DFT results

Task: estimate the transition-state theory with Eckart tunneling on ωB97M-V//ωB97X-D3(BJ) result for the gas-phase ligand exchange SiHCl3 + AlH3 → SiH2Cl2 + AlH2Cl (remark: not checked against measurements; overstated, as the saddle lies below the reactants).
Answer: log10 k_HPL at 100 °C (k in cm³/molecule/s) -14.5, log10 k_HPL at 200 °C (k in cm³/molecule/s) -14.3, log10 k_HPL at 300 °C (k in cm³/molecule/s) -14.1 and log10 k_HPL at 400 °C (k in cm³/molecule/s) -14.0

Q: What does transition-state theory with Eckart tunneling on PBE0-D3(BJ)//ωB97X-D3(BJ) give for the gas-phase ligand exchange Pt(MeCp)(CH3)3 + SiH2Cl2 → Pt(MeCp)(CH3)2Cl + SiH2ClCH3 (remark: not checked against measurements; part of the path wasn't followed, so the barrier may be higher)?
A: The log10 k_HPL at 100 °C (k in cm³/molecule/s) is -38.2, the log10 k_HPL at 200 °C (k in cm³/molecule/s) is -33.5, the log10 k_HPL at 300 °C (k in cm³/molecule/s) is -30.4 and the log10 k_HPL at 400 °C (k in cm³/molecule/s) is -28.1.

Task: estimate the transition-state theory with Eckart tunneling on PBE0-D3(BJ)//ωB97X-D3(BJ) result for the gas-phase ligand-exchange reaction Si(OCH3)4 + SiH2Cl2 → SiCl(OCH3)3 + SiH2ClOCH3 (remark: not checked against measurements; part of the path wasn't followed, so the barrier may be higher).
Answer: log10 k_HPL at 100 °C (k in cm³/molecule/s) -28.9, log10 k_HPL at 200 °C (k in cm³/molecule/s) -26.1, log10 k_HPL at 300 °C (k in cm³/molecule/s) -24.2 and log10 k_HPL at 400 °C (k in cm³/molecule/s) -22.9

Q: What does transition-state theory with Eckart tunneling on ωB97M-V//ωB97X-D3(BJ) (ωB97X-V for some structures) give for the gas-phase reaction WCl5 + SiH3NHSiH3 → W(N(SiH3)2)Cl4 + HCl (second reactant: a molecular model of an imide bridge; surface modeled: silicon nitride) (remark: not checked against measurements; strong spin-orbit coupling is left out)?
A: The log10 k_HPL at 100 °C (k in cm³/molecule/s) is -19.6, the log10 k_HPL at 200 °C (k in cm³/molecule/s) is -18.7, the log10 k_HPL at 300 °C (k in cm³/molecule/s) is -18.1 and the log10 k_HPL at 400 °C (k in cm³/molecule/s) is -17.6.

Task: estimate the transition-state theory with Eckart tunneling on PBE0-D3(BJ)//ωB97X-D3(BJ) result for the gas-phase reaction MoO2Br2 + Si(OH)(CH3)(OSiH3)2 → MoO2(OSi(CH3)(OSiH3)2)Br + HBr (second reactant: a molecular model of a silanol beside a methyl; surface modeled: a low-k organosilicate) (remark: not checked against measurements).
Answer: log10 k_HPL at 100 °C (k in cm³/molecule/s) -20.4, log10 k_HPL at 200 °C (k in cm³/molecule/s) -19.8, log10 k_HPL at 300 °C (k in cm³/molecule/s) -19.3 and log10 k_HPL at 400 °C (k in cm³/molecule/s) -18.9

Q: What does transition-state theory with Eckart tunneling on ωB97M-V//ωB97X-D3(BJ) (ωB97X-V for some structures) give for the gas-phase reaction MoO2Br2 + Si(CH3)(OSiH3)3 → MoO2(CH3)Br + SiBr(OSiH3)3 (second reactant: a molecular model of a methyl; surface modeled: a low-k organosilicate) (remark: not checked against measurements; another of the model's groups binds in the highest saddle, which may lie too low)?
A: The log10 k_HPL at 100 °C (k in cm³/molecule/s) is -41.1, the log10 k_HPL at 200 °C (k in cm³/molecule/s) is -36.0, the log10 k_HPL at 300 °C (k in cm³/molecule/s) is -32.6 and the log10 k_HPL at 400 °C (k in cm³/molecule/s) is -30.2.

Q: What does transition-state theory with Eckart tunneling on PBE0-D3(BJ)//ωB97X-D3(BJ) give for the gas-phase protolysis RhCp(CO)2 + N2H4 → Rh(NH2NH)(CO)2 + CpH (remark: the same calculation in ωB97M-V missed its lab check on rates)?
A: The log10 k_HPL at 100 °C (k in cm³/molecule/s) is -31.0, the log10 k_HPL at 200 °C (k in cm³/molecule/s) is -27.5, the log10 k_HPL at 300 °C (k in cm³/molecule/s) is -25.2 and the log10 k_HPL at 400 °C (k in cm³/molecule/s) is -23.6.

Q: What does transition-state theory with Eckart tunneling on PW6B95-D3(BJ)//ωB97X-D3(BJ) give for the gas-phase reaction Hf(MeCp)2(CH3)2 + cyclo[NHSiH2NHSiH2] → Hf(cyclo[NSiH2NHSiH2])(MeCp)(CH3)2 + MeCpH (second reactant: a molecular model of a silazane ring of two Si; surface modeled: silicon nitride; MeCpH: 1-methylcyclopentadiene) (remark: not checked against measurements; a structure keeps a stray imaginary mode)?
A: The log10 k_HPL at 100 °C (k in cm³/molecule/s) is -32.5, the log10 k_HPL at 200 °C (k in cm³/molecule/s) is -29.0, the log10 k_HPL at 300 °C (k in cm³/molecule/s) is -26.7 and the log10 k_HPL at 400 °C (k in cm³/molecule/s) is -25.0.

Task: estimate the transition-state theory with Eckart tunneling on r²SCAN-D4//ωB97X-D3(BJ) result for the gas-phase reaction HF + Si(NH2)(OSiH3)3 → NH3 + SiF(OSiH3)3 (second reactant: a molecular model of an amino group on oxide; surface modeled: silicon oxynitride) (remark: not checked against measurements; overstated, as the saddle lies below the reactants).
Answer: log10 k_HPL at 100 °C (k in cm³/molecule/s) -15.3, log10 k_HPL at 200 °C (k in cm³/molecule/s) -15.1, log10 k_HPL at 300 °C (k in cm³/molecule/s) -15.0 and log10 k_HPL at 400 °C (k in cm³/molecule/s) -14.9

Task: estimate the transition-state theory with Eckart tunneling on CCSD(T)//ωB97X-D3(BJ) result for ZrF4 + N2H4 → Zr(NH2NH)F3 + HF (gas-phase protonolysis) (remark: the same calculation in ωB97M-V missed its lab check on rates; its basis overbinds saddles with such heavy atoms, so the barrier is probably too low).
Answer: log10 k_HPL at 100 °C (k in cm³/molecule/s) -18.0, log10 k_HPL at 200 °C (k in cm³/molecule/s) -17.1, log10 k_HPL at 300 °C (k in cm³/molecule/s) -16.4 and log10 k_HPL at 400 °C (k in cm³/molecule/s) -16.0

Task: estimate the transition-state theory with Eckart tunneling on ωB97M-V//ωB97X-D3(BJ) result for the gas-phase ligand-exchange reaction AlF3 + SiCl4 → AlClF2 + SiCl3F (remark: not checked against measurements).
Answer: log10 k_HPL at 100 °C (k in cm³/molecule/s) -15.1, log10 k_HPL at 200 °C (k in cm³/molecule/s) -14.9, log10 k_HPL at 300 °C (k in cm³/molecule/s) -14.7 and log10 k_HPL at 400 °C (k in cm³/molecule/s) -14.6

Task: estimate the transition-state theory with Eckart tunneling on ωB97M-V//ωB97X-D3(BJ) result for the gas-phase ligand-exchange reaction Ir(CH2CHCH2)(CO)3 + AlH3 → IrH(CO)3 + AlH2(CH2CHCH2) (remark: not checked against measurements).
Answer: log10 k_HPL at 100 °C (k in cm³/molecule/s) -14.7, log10 k_HPL at 200 °C (k in cm³/molecule/s) -14.4, log10 k_HPL at 300 °C (k in cm³/molecule/s) -14.1 and log10 k_HPL at 400 °C (k in cm³/molecule/s) -13.9

Task: estimate the transition-state theory with Eckart tunneling on PW6B95-D3(BJ)//ωB97X-D3(BJ) result for the gas-phase reaction Mo(CO)5 + Si(OH)(NH2)3 → MoH(OSi(NH2)3)(CO)5 (second reactant: a molecular model of a silanol on nitride; surface modeled: silicon nitride) (remark: not checked against measurements; the pair has a much lower bound form, so the molecule may stay on the site instead).
Answer: log10 k_HPL at 100 °C (k in cm³/molecule/s) -27.3, log10 k_HPL at 200 °C (k in cm³/molecule/s) -24.8, log10 k_HPL at 300 °C (k in cm³/molecule/s) -23.2 and log10 k_HPL at 400 °C (k in cm³/molecule/s) -22.0

Task: estimate the transition-state theory with Eckart tunneling on PBE0-D3(BJ)//ωB97X-D3(BJ) result for the gas-phase addition CrO2Cl2 + NH3 → CrO(NH2)(OH)Cl2 (remark: not checked against measurements; may be far slower at low pressure).
Answer: log10 k_HPL at 100 °C (k in cm³/molecule/s) -31.8, log10 k_HPL at 200 °C (k in cm³/molecule/s) -28.0, log10 k_HPL at 300 °C (k in cm³/molecule/s) -25.4 and log10 k_HPL at 400 °C (k in cm³/molecule/s) -23.6

Q: What does transition-state theory with Eckart tunneling on ωB97M-V//ωB97X-D3(BJ) give for the gas-phase abstraction pathway from MoO2F2 + H to MoO2F + HF (remark: not checked against measurements)?
A: The log10 k_HPL at 100 °C (k in cm³/molecule/s) is -18.9, the log10 k_HPL at 200 °C (k in cm³/molecule/s) is -17.1, the log10 k_HPL at 300 °C (k in cm³/molecule/s) is -16.0 and the log10 k_HPL at 400 °C (k in cm³/molecule/s) is -15.2.

Task: estimate the transition-state theory with Eckart tunneling on r²SCAN-D4//ωB97X-D3(BJ) result for the silylation channel of the gas-phase ScCl3 + SiH4 reaction leading to Sc(SiH3)Cl2 + HCl (remark: not checked against measurements; in ωB97M-V at 300 °C it's limited by the products' separation, so only an upper bound).
Answer: log10 k_HPL at 100 °C (k in cm³/molecule/s) -39.7, log10 k_HPL at 200 °C (k in cm³/molecule/s) -33.0, log10 k_HPL at 300 °C (k in cm³/molecule/s) -28.6 and log10 k_HPL at 400 °C (k in cm³/molecule/s) -25.5

Task: estimate the transition-state theory with Eckart tunneling on PBE0-D3(BJ)//ωB97X-D3(BJ) result for the gas-phase abstraction Ni(acac)2 + OH → Ni(CH3C(O)CHC(CH2)O)(acac) + H2O (acac: acetylacetonate) (remark: not checked against measurements; a ground state's spin is unsure).
Answer: log10 k_HPL at 100 °C (k in cm³/molecule/s) -13.6, log10 k_HPL at 200 °C (k in cm³/molecule/s) -13.6, log10 k_HPL at 300 °C (k in cm³/molecule/s) -13.5 and log10 k_HPL at 400 °C (k in cm³/molecule/s) -13.5

Q: What does transition-state theory with Eckart tunneling on PBE0-D3(BJ)//ωB97X-D3(BJ) give for the gas-phase silylation Co(tmeda)Cl2 + Si2H6 → Co(tmeda)(SiH3)Cl + SiH3Cl (tmeda: tetramethylethylenediamine) (remark: not checked against measurements)?
A: The log10 k_HPL at 100 °C (k in cm³/molecule/s) is -32.4, the log10 k_HPL at 200 °C (k in cm³/molecule/s) is -28.9, the log10 k_HPL at 300 °C (k in cm³/molecule/s) is -26.5 and the log10 k_HPL at 400 °C (k in cm³/molecule/s) is -24.8.

Q: What does transition-state theory with Eckart tunneling on PW6B95-D3(BJ)//ωB97X-D3(BJ) give for the gas-phase reaction CoCp(CO) + Si(NH2)4 → CoH(NHSi(NH2)3)Cp(CO) (second reactant: a molecular model of an amino group; surface modeled: silicon nitride) (remark: not checked against measurements; needs a change of spin, so may be far slower)?
A: The base-10 logarithm of the bimolecular rate constant in cm³ molecule⁻¹ s⁻¹ for the singlet path at 100 °C in the high-pressure limit is -30.1, the base-10 logarithm of the bimolecular rate constant in cm³ molecule⁻¹ s⁻¹ for the singlet path at 200 °C in the high-pressure limit is -27.2, the base-10 logarithm of the bimolecular rate constant in cm³ molecule⁻¹ s⁻¹ for the singlet path at 300 °C in the high-pressure limit is -25.2 and the base-10 logarithm of the bimolecular rate constant in cm³ molecule⁻¹ s⁻¹ for the singlet path at 400 °C in the high-pressure limit is -23.8.

Task: estimate the transition-state theory with Eckart tunneling on CCSD(T)//ωB97X-D3(BJ) result for the gas-phase ligand-exchange reaction SiCl4 + Al(CH3)3 → SiCl3CH3 + Al(CH3)2Cl (remark: not checked against measurements).
Answer: log10 k_HPL at 100 °C (k in cm³/molecule/s) -26.9, log10 k_HPL at 200 °C (k in cm³/molecule/s) -24.4, log10 k_HPL at 300 °C (k in cm³/molecule/s) -22.7 and log10 k_HPL at 400 °C (k in cm³/molecule/s) -21.5

Q: What does transition-state theory with Eckart tunneling on r²SCAN-D4//ωB97X-D3(BJ) give for the gas-phase protolysis CoCp(CO)2 + HI → CoI(CO)2 + CpH (remark: the same calculation in ωB97M-V missed its lab check on rates; needs a change of spin, so may be far slower)?
A: The triplet-channel log₁₀[k∞(100 °C)/(cm³ molecule⁻¹ s⁻¹)] is -25.1, the triplet-channel log₁₀[k∞(200 °C)/(cm³ molecule⁻¹ s⁻¹)] is -22.4, the triplet-channel log₁₀[k∞(300 °C)/(cm³ molecule⁻¹ s⁻¹)] is -20.6 and the triplet-channel log₁₀[k∞(400 °C)/(cm³ molecule⁻¹ s⁻¹)] is -19.3.

Q: What does transition-state theory with Eckart tunneling on PBE0-D3(BJ)//ωB97X-D3(BJ) give for the gas-phase protolysis MoO2Cl2 + (CH3)3CNH2 → MoO2((CH3)3CNH)Cl + HCl (remark: the same calculation in ωB97M-V missed its lab check on rates)?
A: The log10 k_HPL at 100 °C (k in cm³/molecule/s) is -19.4, the log10 k_HPL at 200 °C (k in cm³/molecule/s) is -18.6, the log10 k_HPL at 300 °C (k in cm³/molecule/s) is -18.0 and the log10 k_HPL at 400 °C (k in cm³/molecule/s) is -17.6.

Task: estimate the transition-state theory with Eckart tunneling on r²SCAN-D4//ωB97X-D3(BJ) result for the gas-phase reaction CoCp2 + SiH(NH2)3 → CoHCp + Si(NH2)3(cyclo[CHCHCHCHCH]) (second reactant: a molecular model of a hydride on nitride; surface modeled: silicon nitride) (remark: not checked against measurements; another of the model's groups binds in the highest saddle, which may lie too low; needs a change of spin, so may be far slower).
Answer: quartet-channel log₁₀[k_HPL/(cm³ molecule⁻¹ s⁻¹)] at 100 °C -34.1, quartet-channel log₁₀[k_HPL/(cm³ molecule⁻¹ s⁻¹)] at 200 °C -30.2, quartet-channel log₁₀[k_HPL/(cm³ molecule⁻¹ s⁻¹)] at 300 °C -27.6 and quartet-channel log₁₀[k_HPL/(cm³ molecule⁻¹ s⁻¹)] at 400 °C -25.8

Q: What does transition-state theory with Eckart tunneling on PW6B95-D3(BJ)//ωB97X-D3(BJ) give for the gas-phase protolysis IrCp(CO)2 + HI → IrI(CO)2 + CpH (remark: the same calculation in ωB97M-V missed its lab check on rates)?
A: The log10 k_HPL at 100 °C (k in cm³/molecule/s) is -28.2, the log10 k_HPL at 200 °C (k in cm³/molecule/s) is -25.2, the log10 k_HPL at 300 °C (k in cm³/molecule/s) is -23.2 and the log10 k_HPL at 400 °C (k in cm³/molecule/s) is -21.7.